transition-state theory on HSE06-D3(BJ)//r2SCAN+rVV10 gives the reaction C10H23OSi* + H2 → C10H24OSi + H* at a full inhibitor layer of (dimethylamino)dimethyl(octyl)silane (bound by SiMe2(nOct)(NMe2) + H* → SiC10H23* + C2H7N; 2.7 per nm²) on a-Al2O3 with an OH site density of 7.2 sites/nm² (lateral cell area 1.11 nm², under 10 Pa of gas) (remark: r2SCAN+rVV10 missed its lab check on layers' densities and losses; one patch of a glass that a learned potential made; the slab has a lower form) an Arrhenius activation energy for desorption of the gaseous product at 250 °C of 0.95 eV and a log10 of the rate coefficient for desorption of the gaseous product in s⁻¹ at 250 °C of 11.7. transition-state theory on r2SCAN+rVV10 predicts that bis(N,N'-diisopropylacetamidinato)cobalt adsorbed on bare Ru(0001) (1.57 nm² cell, gas at 10 Pa) (remark: the adsorbed molecule has a nearly broken bond) has a log10 of the equilibrium site occupancy (fraction of sites) by the intact molecule at 250 °C, neglecting reactions of 0.0. r2SCAN+rVV10 predicts that tetrakis(dimethylamido)hafnium adsorbed on a full inhibitor layer of 1-hexene (bound by BuCHCH2 → C6H11* + ½ H2; 3.4 per nm²) on pristine W(110) (lateral cell area: 1.48 nm²) has a shortest distance from the molecule's N to an inhibitor's H of 2.54 angstrom, a height of the precursor Hf atom above the topmost heavy atom of the undisturbed layer of 1.0 angstrom and a net Bader charge of the adsorbed molecule of 0.02 e. transition-state theory on optB88-vdW//r2SCAN+rVV10 predicts that the reaction Ru(CO)3(C4H5)* + H2 → Ru(CO)2(C4H5)(H2)* + CO on wurtzite CoO(0001) with 5.7 bridging OH per nm² (a model of cobalt's native oxide), carrying the product of Ru(tmm)(CO)3 → C7H5O3Ru* + H* (by C-H scission, and then H2O leaves to the gas, taking the surface's OH with it) (lateral cell area 1.40 nm², under 10 Pa of gas) (remark: not checked against measurements; a lower path may exist; the precursor's own reaction is doubtful; this method nearly closes the oxide's gap) has an Ea(from adsorbed state, 250 °C) in the Arrhenius rate law of 1.30 eV, a log10 of the first-order rate constant for reaction of the adsorbed species, in s⁻¹, at 250 °C of -1.4, a log10 kr (reverse reaction, kr in s⁻¹) at 250 °C of 7.3 and a log10 of the reactive sticking probability at 250 °C of -14.8. transition-state theory on r2SCAN+rVV10 gives the reaction O-H* + Ru(EtCp)2 → O-Ru(EtCp)* + EtCpH (Ru(EtCp)2 = bis(ethylcyclopentadienyl)ruthenium) at a full inhibitor layer of benzoic acid (bound by PhCOOH + OH* → C7H5O2* + H2O; 3.4 per nm²), less one molecule per cell, on a-SiO2 with an OH site density of 4.1 sites/nm² (lateral cell area 1.45 nm², under 10 Pa of gas) (remark: not checked against measurements; one patch of a glass that a learned potential made; the slab has a lower form; with estimated vibrations) a log10 of the net rate per site in s⁻¹ at 150 °C, ignoring competing reactions of -33.2, a log10 of the net rate per site in s⁻¹ at 250 °C, ignoring competing reactions of -27.4 and a log10 of the net rate per site in s⁻¹ at 350 °C, ignoring competing reactions of -23.5. r2SCAN+rVV10 gives the reaction [C7H17NO2Si]H* + Hf(NMe2)4 → [C7H17NO2Si]Hf(NMe2)3* + HNMe2 (Hf(NMe2)4 = tetrakis(dimethylamido)hafnium) at a full inhibitor layer of (3-aminopropyl)triethoxysilane (bound by APTES + H* → SiC7H18NO2* + C2H6O; 1.7 per nm²) on a-HfO2 with an OH site density of 6.7 sites/nm² (lateral cell area: 1.19 nm²) (remark: not checked against measurements; one patch of a glass that a learned potential made) an energy of the transition state with respect to the separated reactants of -0.19 eV, an activation barrier from the adsorbed state of 0.73 eV, a reaction energy before product desorption, relative to the separated reactants of -0.75 eV and an energy of the separated products relative to the separated reactants of -0.28 eV. r2SCAN+rVV10 predicts that the reaction Ru(tmm)(CO)3 → Ru(tmm)(CO)2* + CO* (Ru(tmm)(CO)3 = tricarbonyl(trimethylenemethane)ruthenium) at a full inhibitor layer of iodoethane (bound by EtI → C2H5* + I*; 1.7 per nm²) on clean TiN(100) (lateral cell area: 1.78 nm²) (remark: not checked against measurements) has a reaction energy before product desorption, relative to the separated reactants of -1.41 eV. transition-state theory on r2SCAN+rVV10 predicts that the reaction Ru(EtCp)2 → C14H17Ru* + H* (by C-H scission; Ru(EtCp)2 = bis(ethylcyclopentadienyl)ruthenium) at a full inhibitor layer of (dimethylamino)trimethylsilane (bound by SiMe3(NMe2) → SiC5H14N* + ½ H2; 2.0 per nm²), less one molecule per cell, on pristine Cu(100) (lateral cell area 1.01 nm², under 10 Pa of gas) (remark: not checked against measurements; assumes that the H is carried off; crowded by its periodic images; with estimated vibrations) has a log10 of the net rate per site in s⁻¹ at 150 °C, ignoring competing reactions of 0.8, a log10 of the net rate per site in s⁻¹ at 250 °C, ignoring competing reactions of 0.5 and a log10 of the net rate per site in s⁻¹ at 350 °C, ignoring competing reactions of 0.3.